Calculated properties

In3Ga4Sb7 (P1), neutral Sb vacancy (site 7 of 7), 28-atom cell, from the pure elements / optPBE-vdW (remark: doubtful: it includes the strain energy of another functional's geometry) / formation energy 1.67 eV
IrSc₃Y₃Te₂ (P31m), neutral N interstitial, supercell size: 27 atoms, reference: pure elements / PET-OMAD-S (machine-learned potential) / formation energy -2.81 eV